DFT results

Q: What does r²SCAN+U give for BaGaWO5 (barium gallium tungsten oxide) (C2/c)?
A: The mean atomic volume is 14.4 Å³ per atom.

Task: estimate the r2SCAN result for the Li-Hg compound Li5Hg3 (Cmmm).
Answer: mean atomic volume 17.5 Å³ per atom

Task: estimate the r²SCAN+rVV10 result for Ba3SnS4 (barium tin sulfide) (Pmm2).
Answer: mean atomic volume 30.8 Å³ per atom

Task: estimate the r2SCAN result for Nd3InS6 (neodymium indium sulfide) (Pnnm).
Answer: mean atomic volume 23.1 Å³ per atom

Task: estimate the r2SCAN result for Ga2TaSbO8 (Cmmm).
Answer: mean atomic volume 10.8 Å³ per atom

Q: What does r2SCAN give for HfZr3Bi2P2 (hafnium zirconium bismuth phosphide) (P3m1)?
A: The mean atomic volume is 21.8 Å³ per atom.

Q: What does r2SCAN give for InV6Se8 (indium vanadium selenide) (P-1)?
A: The mean atomic volume is 20.2 Å³ per atom.

Q: What does r²SCAN+U give for LaAc3Cr4O12 (lanthanum actinium chromium oxide) (Pm)?
A: The mean atomic volume is 12.2 Å³ per atom.

Task: estimate the r²SCAN+rVV10 result for BaLaAuTeS2 (Cmcm).
Answer: mean atomic volume 29.8 Å³ per atom

Task: estimate the r2SCAN result for the Nb-W-Pt compound NbWPt6 (P-6m2).
Answer: mean atomic volume 15.5 Å³ per atom

Q: What does r2SCAN give for the Zr-Co-Ru compound Zr3CoRu2 (P4/mmm)?
A: The mean atomic volume is 17.1 Å³ per atom.

Task: estimate the r²SCAN+rVV10 result for the Ba-Rh-Au compound Ba12RhAu5 (C2/m).
Answer: mean atomic volume 47.4 Å³ per atom

Q: What does r2SCAN give for La3Ru2B2N3 (I4/mmm)?
A: The mean atomic volume is 14.9 Å³ per atom.

Q: What does r2SCAN give for the V-Cr-Ir compound VCr4Ir5 (P4/mmm)?
A: The mean atomic volume is 13.6 Å³ per atom.

Task: estimate the r2SCAN result for the Ca-Pd-Sn compound Ca2Pd5Sn (I4mm).
Answer: mean atomic volume 18.0 Å³ per atom

Q: What does r²SCAN+rVV10 give for Rb3PaGe2Te6 (C2/m)?
A: The mean atomic volume is 35.7 Å³ per atom.